DFT results

cubic perovskite Cl3CsSn(211) surface | r2SCAN+rVV10 | surface energy 0.16 J/m2
SeSi (Cmc21, No. 36) | G0W0 with spin-orbit coupling | calculated band gap 1.37 eV
titanium tantalum carbide (TiTaC2) (R-3m, No. 166) | r²SCAN | density 9.86 g/cm³ | energy above competing phases 10 meV/atom | cohesive energy 7.86 eV/atom | states at Fermi level 0.28 per eV per atom
strontium calcium magnesium phosphide (SrCaMgP2) (P3m1, No. 156) | r²SCAN | shear modulus 30 GPa | Young's modulus 76 GPa